{"formula": "a-HfO2 (6.7 OH/nm²)", "case": "HfCl4 adsorbed on a full inhibitor layer of benzotriazole (bound by benzotriazole + OH* → C6H4N3* + H2O; 4.2 per nm²), less one molecule per cell,, 1.19 nm² cell", "xc": "transition-state theory on rev-vdW-DF2//r2SCAN+rVV10", "remark": "not checked against measurements; it binds more strongly between the inhibitors; one patch of a glass that a learned potential made; rates may be too high at low temperature; with estimated vibrations", "Arrhenius activation energy Ea,des for desorption of the intact molecule, T = 250 °C [eV]": 0.85, "log10 of the molecular desorption rate constant in s⁻¹ at 150 °C": 8.7, "log10 of the molecular desorption rate constant in s⁻¹ at 250 °C": 10.6, "log10 of the molecular desorption rate constant in s⁻¹ at 350 °C": 11.9}